Calculated properties

We ran r2SCAN+rVV10 on a Cl atom (bonded to 3 Mo of the surface) of the adsorbed product of the step SiH2Cl2 → SiH2Cl* + Cl* on adsorbate-free Mo (110) facet (adsorbed at an areal density of 0.89/nm²) (remark: the product may have lower forms) and found that its shortest Cl–Mo_surf bond distance is 2.51 Å, its longest Cl–Mo bond length to the surface is 2.57 Å and its perpendicular height above the outermost heavy atom of the adsorbate-free substrate is 2.0 Å.